At the r2SCAN+rVV10 level, cobalt phosphoselenide in Pca2₁, #29 shows a mean atomic volume of 14.4 Å3/atom.

According to r2SCAN+rVV10, the (110) surface of MgTiCuIn in P4mm (4.3 Å film) has a density of states within about 0.2 eV of the Fermi energy of 0.858 states/eV per atom.

At the rVV10 level, Sb substituting for Bi in BiIO₃Te in P2₁/c, #14 (1 of 4 replaced) (remark: doubtful: the cell isn't fully relaxed) shows a calculated largest E_g near the Fermi energy of 1.990 eV and a calculated highest occupied to lowest unoccupied eigenvalue gap of 1.990 eV.

According to optB88-vdW, the (010) surface of Mo2N3 in Cm (17.1 Å film) (remark: doubtful) has a WF of 4.46 eV.

According to WC, the (110) surface of Ba2Sr6Ca in C2/m (10.8 Å film) has a density of states within about 0.2 eV of the Fermi energy of 1.546 states/eV per atom.

At the PBEsol level, Zn substituting for Co in Co₄NbSc in F4̄3m, #216 (1 of 16 replaced) shows a density of states within about 0.4 eV of the Fermi energy of 1.263 states/eV per atom.

At the r2SCAN+D3(BJ)-ATM+SOC level, the (0 0 1) surface of AgCu₃ in Imma, #74 (14.8 Å slab) (remark: doubtful) shows a density of states within about 0.2 eV of the Fermi energy of 0.287 states/eV per atom.

At the PBEsol+DMFT level, a neutral Ti vacancy (next to 2 C and 4 N) in CCrN₄Ti₄ in C2/m, #12 (30-site supercell) (remark: not the ground state) shows a maximum PM-phase persistent d-shell moment of 2.394 Bohr magnetons and an instantaneous d-shell moment (maximum over sites) of 2.749 Bohr magnetons.